Simulation summary

r2SCAN run on tetragonal Sr₂Ba₂As₂O (I4/mmm, tetragonal) (remark: without LO-TO splitting) finished: maximum zone-center phonon frequency (no LO-TO splitting) = 318 1/cm
r2SCAN run on triclinic Na₄WO₅ (sodium tungsten oxide) (P1̄, triclinic) (remark: without LO-TO splitting) finished: maximum zone-center phonon frequency (no LO-TO splitting) = 791 1/cm
r2SCAN run on BeSiS (Pnma) (remark: without LO-TO splitting) finished: maximum zone-center phonon frequency (no LO-TO splitting) = 643 1/cm
HSE06 run on NaIn(CO3)2 (C2/c) (remark: without LO-TO splitting) finished: maximum zone-center phonon frequency (no LO-TO splitting) = 1596 1/cm
r2SCAN+rVV10 run on beta-SnSe (remark: without LO-TO splitting) finished: maximum zone-center phonon frequency (no LO-TO splitting) = 170 1/cm
r2SCAN run on hexagonal CsV₃O₁₂SeTe (P6₃, hexagonal) (remark: without LO-TO splitting) finished: maximum zone-center phonon frequency (no LO-TO splitting) = 969 1/cm
r2SCAN+rVV10 run on monoclinic Tl₂Ag₂ThTe₄ (thallium silver thorium telluride) (C2/m, monoclinic) (remark: without LO-TO splitting) finished: maximum zone-center phonon frequency (no LO-TO splitting) = 139 1/cm
r2SCAN run on monoclinic Na₃TaO₄ (sodium tantalum oxide) (C2/m, monoclinic) (remark: without LO-TO splitting) finished: maximum zone-center phonon frequency (no LO-TO splitting) = 807 1/cm